Q: What does HSE06 ΔSCF on r2SCAN+rVV10 geometries give for a C atom (bonded to H and 2 C, and to Hf of the surface) of intact adsorbed acetylacetone (enol) on bare m-HfO₂(-111) surface (areal coverage of 0.76 per square nanometer) (remark: not checked against measurements; at best metastable, as a reacted form is lower)?
A: The BE(C 1s) − BE(C 1s of C bonded to H and 2 C in Hacac gas) is -0.73 eV.

Task: estimate the RPBE ΔSCF on r2SCAN+rVV10 geometries result for a C atom (in C2H6Si; bonded to 3 H and Si; one of 2 alike) of reacted SiMe3Cl (split into C2H6Si (on Rh), CH3 (on Rh) and Cl (on Rh)) on bare Rh(111) slab (areal coverage of 1.01 per square nanometer) (remark: not checked against measurements; other products may be lower).
Answer: C 1s CLS (reference: C bonded to 3 H and Si in gaseous SiMe3Cl, adsorbate-free surface WF added) -1.58 eV

Task: estimate the r2SCAN ΔSCF on r2SCAN+rVV10 geometries result for a C atom (bonded to H and 2 C; one of 3 alike) of intact adsorbed pyridine on bare Si0.5Ge0.5(100), with buckled dimers (p(2×2)) (coverage 0.82 per nm²) (remark: not checked against measurements; one random arrangement of the alloy; less sure, as electrons probably drifted into a level that the hole pulls down).
Answer: core-level C 1s binding-energy shift (relative to C bonded to H and 2 C in gaseous pyridine, 1.39 and 1.39 Å from its heavy neighbours) -0.26 eV and final-state (screening) part of the C 1s shift (relative to C bonded to H and 2 C in gaseous pyridine, 1.39 and 1.39 Å from its heavy neighbours) -2.14 eV

Q: What does r2SCAN ΔSCF on r2SCAN+rVV10 geometries give for a C atom (in C7H20NSi, which has no bond to the surface; bonded to 3 H and Si; one of 3 alike) of reacted SiMe3(NEt2) (turned into C7H20NSi (with H from the slab, with no bond to the surface)) on amorphous SiO2 with 4.1 OH per nm² (coverage 0.69 per nm²) (remark: not checked against measurements; one small patch, and a learned potential made the glass; the surface is metastable, as it has a lower form; other products may be lower)?
A: The core-level C 1s binding-energy shift (relative to C bonded to 3 H and Si in gaseous SiMe3(NEt2)) is 0.53 eV, the initial-state part of the C 1s shift (relative to C bonded to 3 H and Si in gaseous SiMe3(NEt2)) is 1.18 eV and the final-state (screening) part of the C 1s shift (relative to C bonded to 3 H and Si in gaseous SiMe3(NEt2)) is -0.65 eV.

Task: estimate the RPBE ΔSCF on r2SCAN+rVV10 geometries result for a C atom (in C3H9Si; bonded to 3 H and Si) of the adsorbed product of the step SiMe3(NMe2) → SiMe3* + NMe2* on bare Mo(110) slab (areal coverage of 0.89 per square nanometer) (remark: not checked against measurements; the product may have lower forms).
Answer: C 1s binding energy plus the adsorbate-free surface's work function, minus the 1s binding energy of C bonded to 3 H and one Si in gas-phase Me3SiNMe2 -1.25 eV

Task: estimate the PBEsol ΔSCF on r2SCAN+rVV10 geometries result for a C atom (bonded to 3 H and Si; one of 3 alike) of intact adsorbed SiMe3Cl on bare Co(0001) (coverage 1.19 per nm²) (remark: not checked against measurements; at best metastable, as a reacted form is lower; the hole is probably overscreened in this small cell).
Answer: C 1s CLS (reference: C bonded to 3 H and Si in gaseous SiMe3Cl, adsorbate-free surface WF added) -0.79 eV

Task: estimate the HSE06 ΔSCF on r2SCAN geometries result for a B–F defect pair (B_Si–F_C) in 4H-silicon carbide (4H polytype, charge +2, on the Si site with 4 C at 1.88 to 1.89 Å and the C site with 4 Si at 1.88 to 1.90 Å, atom: C with 1 B at 1.63 Å and 3 Si at 1.91 to 1.92 Å, 1.6 Å from the defect) (remark: such values missed their lab check).
Answer: carbon 1s core-electron binding energy minus its value at the same site in the defect-free lattice 0.87 eV and C 1s XPS chemical shift vs. the mean of all carbon sites in the defect-free crystal 0.84 eV

Task: estimate the r2SCAN ΔSCF on r2SCAN+rVV10 geometries result for a C atom (in C4H10Ga; bonded to 2 H, C and Ga; one of 2 alike) of the adsorbed product of the step O-H* + GaEt3 → O-GaEt2* + C2H6 on hydroxylated alpha-phase Al₂O₃ (0001) with 15.3 × 10¹⁴ bridging OH groups per cm² (areal coverage of 0.73 per square nanometer) (remark: not checked against measurements; the product may have lower forms).
Answer: core-level C 1s binding-energy shift (relative to C bonded to 2 H, C and Ga in gaseous GaEt3) -1.84 eV, initial-state part of the C 1s shift (relative to C bonded to 2 H, C and Ga in gaseous GaEt3) -1.00 eV and final-state (screening) part of the C 1s shift (relative to C bonded to 2 H, C and Ga in gaseous GaEt3) -0.84 eV

Q: What does PBEsol ΔSCF on r2SCAN+rVV10 geometries give for a C atom (bonded to H and 2 C) of intact adsorbed acetylacetone (enol) on pristine p(2×2)-reconstructed Si(100) with buckled dimers (areal coverage of 0.85 per square nanometer) (remark: not checked against measurements; at best metastable, as a reacted form is lower)?
A: The BE(C 1s) − BE(C 1s of C bonded to H and 2 C in Hacac gas) is -1.17 eV.

Q: What does PBEsol ΔSCF on r2SCAN+rVV10 geometries give for a C atom (bonded to 3 H, and to 3 Ru of the surface) of intact adsorbed CH2 on Ru(0001) slab with H adatoms in threefold fcc sites at full monolayer coverage (areal coverage of 0.99 per square nanometer) (remark: not checked against measurements; a bond of the surface opens)?
A: The C 1s BE shift from C with 4 bonded H neighbors in CH₄ vapor (WF of the adsorbate-free surface added) is -1.76 eV.

Task: estimate the r2SCAN ΔSCF on r2SCAN+rVV10 geometries result for a C atom (in CH3In; bonded to 3 H and In) of reacted InMe3 (split into CH3In (on Ir) and 2 × CH3 (on Ir)) on Ir(111) with a quarter monolayer of O adsorbed at fcc hollows in a (2×2) pattern (areal coverage of 0.98 per square nanometer) (remark: not checked against measurements; other products may be lower).
Answer: shift in carbon 1s binding energy from that of carbon bonded to 3 H and In in trimethylindium vapour, on adding the work function of the surface without the adsorbate 0.19 eV, initial-state part of the C 1s shift (relative to C bonded to 3 H and In in gaseous InMe3, after adding the adsorbate-free surface's work function) 2.14 eV and final-state (screening) part of the C 1s shift (relative to C bonded to 3 H and In in gaseous InMe3, after adding the adsorbate-free surface's work function) -1.95 eV

Q: What does HSE06 ΔSCF give for a C atom (bonded to 4 Si at 1.79 to 1.86 Å; 2.7 Å from the defect's centre; 1.6 Å into the 4H-SiC from the interface at the Si face (0001) of 4H-SiC) at interstitial H (charge 0; spin moment 1 μB; 0.6 Å into the amorphous SiO2 from the interface at the Si face (0001) of 4H-SiC) in a stack of SiO₂/4H-SiC (polar faces) (remark: atoms' shifts narrowly missed their lab check; one small model of the interface; the mean of any spin-split line)?
A: The defect-induced shift in the C 1s binding energy of the same atom is 0.65 eV.

Q: What does PBEsol ΔSCF on r2SCAN+rVV10 geometries give for a C atom (bonded to 2 H, C and Zn, and to Ru of the surface; one of 2 alike) of intact adsorbed ZnEt2 on bare RuAl(110) (coverage 1.00 per nm²) (remark: not checked against measurements; at best metastable, as a reacted form is lower)?
A: The core-level C 1s binding-energy shift (relative to C bonded to 2 H, C and Zn in gaseous ZnEt2, after adding the adsorbate-free surface's work function) is -1.00 eV.

Q: What does r2SCAN ΔSCF on r2SCAN+rVV10 geometries give for a C atom (in C6H15NSi; bonded to H, N and 2 C; one of 2 alike) of reacted SiH3(NiPr2) (split into C6H16NSi (on N and Ta) and H (on Ta)) on bare, distorted (100) surface of cubic TaN (areal coverage of 0.65 per square nanometer) (remark: not checked against measurements; the thin slab distorts; the surface is metastable, as it has a lower form; the slab is probably too thin, so it may be 0.4 eV off; other products may be lower)?
A: The core-level C 1s binding-energy shift (relative to C bonded to H, N and 2 C in gaseous SiH3(NiPr2), after adding the adsorbate-free surface's work function) is -1.74 eV, the initial-state part of the C 1s shift (relative to C bonded to H, N and 2 C in gaseous SiH3(NiPr2), after adding the adsorbate-free surface's work function) is 0.21 eV and the final-state (screening) part of the C 1s shift (relative to C bonded to H, N and 2 C in gaseous SiH3(NiPr2), after adding the adsorbate-free surface's work function) is -1.95 eV.

Task: estimate the r2SCAN ΔSCF on r2SCAN+rVV10 geometries result for a C atom (bonded to 3 H and Al, and to Si of the surface) of intact adsorbed AlMe2Cl on clean β-Si₃N₄(0001) surface (areal coverage of 0.67 per square nanometer) (remark: not checked against measurements; the surface is metastable, as it has a lower form; at best metastable, as a reacted form is lower).
Answer: chemical shift of the carbon 1s binding energy relative to carbon bound to 3 H and Al in vapour-phase dimethylaluminium chloride 1.25 eV, initial-state part of the C 1s shift (relative to C bonded to 3 H and Al in gaseous AlMe2Cl) 2.69 eV and final-state (screening) part of the C 1s shift (relative to C bonded to 3 H and Al in gaseous AlMe2Cl) -1.44 eV

Task: estimate the PBEsol ΔSCF on r2SCAN+rVV10 geometries result for a C atom (bonded to 3 C and Pt) of intact adsorbed Pt(MeCp)Me3 on bare CoSi₂(111) slab whose topmost trilayer is Si–Co–Si (areal coverage of 0.91 per square nanometer) (remark: not checked against measurements).
Answer: core-level C 1s binding-energy shift (relative to C bonded to 3 C and Pt in gaseous Pt(MeCp)Me3, after adding the adsorbate-free surface's work function) -0.29 eV